interstitial O at the asymmetric 52.2° grain boundary (3 -4 0)/(2 -11 10) (Σ75) in fcc Cu, site ranked 69 of 96 from the most stable by a learned potential, 1.04 solute atoms per nm² | DFT (r2SCAN) (remark: not checked against measurements; it moved off that site as it relaxed) | segregation energy, E_seg = E(segregated) − E(most stable site in bulk Cu) -0.56 eV